1. amorphous SiO2 with 4.1 OH per nm², reaction O-H* + O-Hf(NEtMe)3* → (O)2Hf(NEtMe)2* + HNEtMe (later ligand exchange; following O-H* + Hf(NEtMe)4 → O-Hf(NEtMe)3* + HNEtMe; the grafted Hf is bonded to one O of the surface), 1.45 nm² cell: ωB97M-V//r²SCAN+rVV10 (remark: r2SCAN+rVV10 missed its lab check on barriers; may be largely strain; one patch of a glass that a learned potential made) activation energy E_a 0.26 eV, reverse activation barrier measured from the adsorbed final state 1.02 eV, ΔE‡_overall, largest rise from any state to a subsequent one, desorption step included 0.69 eV
2. dimerized Si(100)-(2×1) with one NH2 at the same end of every dimer in the row and one H at the opposite end, etch step (*Si)2(*SiH)Si(NH2) + H2O(g) + H2O(g) → (*Si)(*SiH)Si(NH2)(OH) + *SiH + H2O(g) (H2O breaking the Si-Si back bond, with a second H2O as the proton's relay), A_cell = 1.18 nm²: HSE06-D3(BJ)//r²SCAN+rVV10 with a ωB97M-V cluster correction (remark: r2SCAN+rVV10 missed its lab check on barriers) ΔE‡ relative to the adsorbed reactants 2.01 eV, relative TS energy (separated reactants = 0) 0.94 eV, E(TS) − E(adsorbed products) 1.82 eV